| crystal | system | method | result |
|---|---|---|---|
| the transition state of the gas-phase ligand exchange CrO2Cl2 + BH3 → CrH(O)2Cl + BH2Cl | singlet path, step 1 of 2 | ωB97X-D3(BJ) | length of the Cr–Cl bond that is cleaved in the reaction 2.16 Å; Mayer bond order of the Cr–Cl bond broken in the reaction 0.88; length of the B–H bond that is cleaved in the reaction 1.21 Å; Mayer bond order of the B–H bond broken in the reaction 0.86; distance between the Cr and H atoms that become bonded in the reaction 2.43 Å; chromium-hydrogen bond order from Mayer analysis for the bond that the reaction forms 0.10 |
| gaseous CrCl4 | name: chromium tetrachloride | ωB97X-D3(BJ) | distance from central Cr to ligand Cl 2.091 Å; minimum Cl-Cr-Cl angle 109 degrees; largest angle subtended at Cr by two Cl atoms 110 degrees |